GFN1-xTB (tight binding) predicts that In6NP4As (space group #156) (at 1 GPa) (remark: without LO-TO splitting) has a highest optical phonon frequency at Γ of 411 cm⁻¹.